First-principles data

r²SCAN-D4/SMD//B3LYP-D4 predicts that the aqueous cleavage of the Si-N bond of Si(NHSiH3)2(OH)-NHSiH3 (a cluster model of silicon nitride) by two HF (3 further explicit waters, etchant at 1 mol/L, its parts already together, associative path) (remark: this method missed its lab check; ωB97M-V's Si-N barriers are far below those from measured etch rates) has an effective activation Gibbs energy at 25 °C (maximum rise above the lowest preceding minimum, reactants included) of 40.6 kJ/mol and a lg(k/s⁻¹) per bond from Eyring theory at 25 °C and c(preassociated etchant) = 1 mol/L of 5.7.
ωB97M-V/C-PCM//B3LYP-D4 predicts that the aqueous cleavage of the Si-H bond of Si(NH2)3-H (a cluster model of hydrogen-rich nitride or polysilazane) by OH⁻ (3 additional explicit H₂O, etchant at 1 mol L⁻¹, alternative pathway (associative) rather than the lowest found) (remark: this method missed its lab check) has an effective activation Gibbs energy at 25 °C (maximum rise above the lowest preceding minimum, reactants included) of 66.2 kJ/mol.
PBE0-D3(BJ)/SMD//B3LYP-D4 gives the aqueous cleavage of the Si-O bond of Si(CH3)2(OH)-OH (a cluster model of a low-k organosilicate) by HF (3 further explicit waters, etchant at 1 mol/L, an alternative to the lowest path found, direct path with no adduct) (remark: this method missed its lab check) an effective activation Gibbs energy at 25 °C (maximum rise above the lowest preceding minimum, reactants included) of 97.3 kJ/mol.
PBE0-D3(BJ)/SMD//B3LYP-D4 gives the wet-etch step in which aqueous F⁻ breaks the Si-N bond of the SiCN cluster model Si(NH₂)₃-NHCH₃ (associative attack at 1 molar etchant, with 3 more water molecules included explicitly) (remark: this method missed its lab check; ωB97M-V's Si-N barriers are far below those from measured etch rates) an effective activation Gibbs energy at 25 °C (maximum rise above the lowest preceding minimum, reactants included) of 75.3 kJ/mol and a log10(k_Eyring/s⁻¹) per bond at 25 °C with 1 mol/L etchant of -0.4.
ωB97M-V/SMD//B3LYP-D4 predicts that the aqueous cleavage of the Si-Si bond of Si(OH)3-SiH2OH (a cluster model of silicon) by F⁻ (3 further explicit waters, etchant at 1 mol/L, associative path) (remark: this method missed its lab check; a lower path may exist) has an effective activation Gibbs energy at 25 °C (maximum rise above the lowest preceding minimum, reactants included) of 55.2 kJ/mol, a log10(k_Eyring/s⁻¹) per bond at 25 °C with 1 mol/L etchant of 3.1 and a base-10 logarithm of the second-order rate constant per bond in L/(mol·s) from the Eyring equation at 25 °C and infinite dilution of 3.1.
PBE0-D3(BJ)/SMD//B3LYP-D4 predicts that the Nb-O bond-breaking step in wet etching of Nb₂O₅ (modeled by the NbO(OH)₂-ONbO(OH)₂ cluster) by liquid water (hydrolysis in pure water, 3 additional explicit water molecules) (remark: this method missed its lab check; the metal has fewer neighbors than in many solids, so may react far more easily than its film; the metal may hold too few waters; ωB97M-V's barriers on metals are below measured ones; forms with a further bridge, which can be much lower, were left out) has an effective activation Gibbs energy at 25 °C (maximum rise above the lowest preceding minimum, reactants included) of 41.1 kJ/mol and a log10 of the reaction rate per bond in 1/s from the Eyring equation for pure water at 25 °C of 5.6.
r²SCAN-D4/SMD//B3LYP-D4 gives Si–N bond cleavage by HF together with H₃O⁺ in the silicon nitride cluster model SiF₃-NH₂ in aqueous solution (3 further explicit waters, etchant at 1 mol/L, its parts already together, a second alternative to the lowest path found, associative path) (remark: this method missed its lab check; rough, as a constrained structure stands in for a saddle; ωB97M-V's Si-N barriers are far below those from measured etch rates) an effective activation Gibbs energy at 25 °C (maximum rise above the lowest preceding minimum, reactants included) of 71.6 kJ/mol.
ωB97M-V/C-PCM//B3LYP-D4 predicts that the aqueous cleavage of the Si-O bond of Si(CH=CH2)(OH)2-OSiH3 (a cluster model of a low-k film or a silane's monolayer) by water (helped by H3PO4) (extra explicit waters: 3, etchant: 1 M, mechanism: direct (no adduct), path: alternative to the lowest found) (remark: this method missed its lab check) has an effective activation Gibbs energy at 25 °C (maximum rise above the lowest preceding minimum, reactants included) of 103.8 kJ/mol.
ωB97M-V/SMD//B3LYP-D4 gives aqueous-phase scission of the yttrium–oxygen bond in Y(OH)₂(H₂O)-OY(OH)₂(H₂O) (a molecular model for Y₂O₃) by the OH⁻ ion (3 additional explicit water molecules, 1 M etchant, hydrolysis) (remark: this method missed its lab check; the metal has fewer neighbors than in many solids, so may react far more easily than its film; the metal may hold too few waters; ωB97M-V's barriers on metals are below measured ones; forms with a further bridge, which can be much lower, were left out) an effective activation Gibbs energy at 25 °C (maximum rise above the lowest preceding minimum, reactants included) of 37.8 kJ/mol and a log10(k_Eyring/s⁻¹) per bond at 25 °C with 1 mol/L etchant of 6.2.
ωB97M-V/SMD//B3LYP-D4 gives the aqueous oxidation of the Si-H bond of Si(SiH3)3-H (a cluster model of silicon) by H2O2 with F⁻ (3 further explicit waters, etchant at 1 mol/L, its parts already together, a second alternative to the lowest path found, one-step oxidation) (remark: this method missed its lab check) an effective activation Gibbs energy at 25 °C (maximum rise above the lowest preceding minimum, reactants included) of 137.1 kJ/mol.
r²SCAN-D4/SMD//B3LYP-D4 gives Ge-Ge scission by H2O(l) (Ge model cluster: GeH(GeH₃)(OH)-GeH₃) (pure water, 3 explicit water molecules added, direct reaction, no adduct formed) (remark: this method missed its lab check; ωB97M-V's barriers for Ge and SiGe are far above those from measured etch rates) an effective activation Gibbs energy at 25 °C (maximum rise above the lowest preceding minimum, reactants included) of 136.6 kJ/mol and a log10 of the reaction rate per bond in 1/s from the Eyring equation for pure water at 25 °C of -11.1.
DLPNO-CCSD(T)/CBS//B3LYP-D4 plus ωB97M-V/SMD solvation gives the aqueous cleavage of the Si-O bond of Si(OSiH3)(OH)2-OSiH3 (a cluster model of SiO2) by HF (no further explicit waters, etchant at 1 mol/L, an alternative to the lowest path found, associative path) (remark: this method missed its lab check) an effective activation Gibbs energy at 25 °C (maximum rise above the lowest preceding minimum, reactants included) of 110.8 kJ/mol.
ωB97M-V/SMD//B3LYP-D4 predicts that Si–N bond rupture upon H₃PO₄ attack on the silicon nitride model compound Si(NH₂)(OH)₂-NHSiH₃ in aqueous media (associative attack at 1 molar etchant, with 3 more water molecules included explicitly) (remark: this method missed its lab check; probably overstates the barrier, as another protonated group would leave first; ωB97M-V's Si-N barriers are far below those from measured etch rates) has an effective activation Gibbs energy at 25 °C (maximum rise above the lowest preceding minimum, reactants included) of 34.2 kJ/mol and a log10(k_Eyring/s⁻¹) per bond at 25 °C with 1 mol/L etchant of 6.8.
r²SCAN-D4/SMD//B3LYP-D4 predicts that the wet-etch step in which aqueous F⁻ breaks the Si-O bond of the SiO₂ cluster model SiF₃-OSi(OH)F₂ (3 additional explicit H₂O, etchant at 1 mol L⁻¹, alternative pathway (associative) rather than the lowest found) (remark: this method missed its lab check; rough, as a constrained structure stands in for a saddle; the vibrations don't confirm a saddle) has an effective activation Gibbs energy at 25 °C (maximum rise above the lowest preceding minimum, reactants included) of 41.2 kJ/mol.
r²SCAN-D4/SMD//B3LYP-D4 predicts that the aqueous cleavage of the Sn-O bond of Sn(OH)3-OIn(OH)2(H2O) (a cluster model of an oxide of In, Ga, Zn or Sn, such as IGZO or ITO) by HF with H3O⁺ (3 further explicit waters, etchant at 1 mol/L, its parts already together, an alternative to the lowest path found, a path on which the metal first binds the new group) (remark: this method missed its lab check; the metal has fewer neighbors than in many solids, so may react far more easily than its film; the metal may hold too few waters; ωB97M-V's barriers on metals are below measured ones; forms with a further bridge, which can be much lower, were left out) has an effective activation Gibbs energy at 25 °C (maximum rise above the lowest preceding minimum, reactants included) of 60.6 kJ/mol.
ωB97M-V/C-PCM//B3LYP-D4 predicts that Si–N bond cleavage in the silicon nitride cluster model Si(NH₂)₃-N(SiH₃)₂ by HF with HCl in aqueous solution (associative route in 1 M pre-associated etchant with 3 extra explicit solvent waters) (remark: this method missed its lab check; probably overstates the barrier, as another protonated group would leave first; ωB97M-V's Si-N barriers are far below those from measured etch rates) has an effective activation Gibbs energy at 25 °C (maximum rise above the lowest preceding minimum, reactants included) of 91.3 kJ/mol and a lg(k/s⁻¹) per bond from Eyring theory at 25 °C and c(preassociated etchant) = 1 mol/L of -3.2.
ωB97M-V/C-PCM//B3LYP-D4 gives the wet-etch step in which HF and H₃O⁺ in water jointly break the Si-O bond of the SiO₂ cluster model Si(OH)₃-OSi(OH)₃ (3 more waters included explicitly, 1 mol dm⁻³ etchant with its components already associated, proceeds associatively, not by the lowest path found) (remark: this method missed its lab check) an effective activation Gibbs energy at 25 °C (maximum rise above the lowest preceding minimum, reactants included) of 60.0 kJ/mol.
PBE0-D3(BJ)/SMD//B3LYP-D4 gives Si–O scission by HF₂⁻(aq) in Si(OH)₃-OPO(OH)₂ (PSG cluster model) (associative attack at 1 molar etchant, with 3 more water molecules included explicitly) (remark: this method missed its lab check) an effective activation Gibbs energy at 25 °C (maximum rise above the lowest preceding minimum, reactants included) of 35.9 kJ/mol and a log10(k_Eyring/s⁻¹) per bond at 25 °C with 1 mol/L etchant of 6.5.
ωB97M-V/SMD//B3LYP-D4 gives cleavage of the Si–O bond of Si(CH₃)₃–OSiH₃, a molecular model of a low-κ organosilicate dielectric, by a pair of HF molecules in water (explicit solvation by 3 extra waters, 1 molar etchant in preassociated form, direct channel, not via an adduct) (remark: this method missed its lab check) an effective activation Gibbs energy at 25 °C (maximum rise above the lowest preceding minimum, reactants included) of 88.3 kJ/mol and a lg(k/s⁻¹) per bond from Eyring theory at 25 °C and c(preassociated etchant) = 1 mol/L of -2.7.
PBE0-D3(BJ)/SMD//B3LYP-D4 predicts that the aqueous cleavage of the Si-N bond of Si(NH2)3-NHSiH3 (a cluster model of silicon nitride) by H3PO4 (3 further explicit waters, etchant at 1 mol/L, associative path) (remark: this method missed its lab check; probably overstates the barrier, as another protonated group would leave first; ωB97M-V's Si-N barriers are far below those from measured etch rates) has an effective activation Gibbs energy at 25 °C (maximum rise above the lowest preceding minimum, reactants included) of 45.7 kJ/mol and a log10(k_Eyring/s⁻¹) per bond at 25 °C with 1 mol/L etchant of 4.8.
ωB97M-V/C-PCM//B3LYP-D4 gives H₃PO₄-assisted hydrolysis of the Si–N bond of Si(NH₂)-NH at a corner of the Si₄(NH)₆ cage (silicon nitride cluster model, other corners H-terminated) in aqueous solution (associative attack at 1 molar etchant, with 3 more water molecules included explicitly) (remark: this method missed its lab check; ωB97M-V's Si-N barriers are far below those from measured etch rates) an effective activation Gibbs energy at 25 °C (maximum rise above the lowest preceding minimum, reactants included) of 24.7 kJ/mol and a log10(k_Eyring/s⁻¹) per bond at 25 °C with 1 mol/L etchant of 8.5.
LC-ωPBE-D3(BJ)/SMD//B3LYP-D4 gives the aqueous cleavage of the Si-N bond of Si(NH2)2F-NHSiH3 (a cluster model of silicon nitride) by F⁻ (6 further explicit waters, etchant at 1 mol/L, an alternative to the lowest path found, associative path) (remark: this method missed its lab check; ωB97M-V's Si-N barriers are far below those from measured etch rates) an effective activation Gibbs energy at 25 °C (maximum rise above the lowest preceding minimum, reactants included) of 65.3 kJ/mol.
ωB97M-V/C-PCM//B3LYP-D4 predicts that the wet-etch step in which H₃PO₄ and H₃O⁺ in water jointly break the Si-O bond of the SiO₂ cluster model Si(OH)₂F-OSiH₃ (3 more waters included explicitly, 1 mol dm⁻³ etchant with its components already associated, proceeds associatively, not by the lowest path found) (remark: this method missed its lab check) has an effective activation Gibbs energy at 25 °C (maximum rise above the lowest preceding minimum, reactants included) of 79.6 kJ/mol.
LC-ωPBE-D3(BJ)/SMD//B3LYP-D4 predicts that the wet-etch step in which aqueous F⁻ breaks the Ge-Si bond of the SiGe cluster model GeH(GeH₃)(SiH₃)-SiH₃ (extra explicit waters: 3, etchant: 1 M, mechanism: direct (no adduct), path: alternative to the lowest found) (remark: this method missed its lab check; rough, as a constrained structure stands in for a saddle; ωB97M-V's barriers for Ge and SiGe are far above those from measured etch rates) has an effective activation Gibbs energy at 25 °C (maximum rise above the lowest preceding minimum, reactants included) of 196.3 kJ/mol.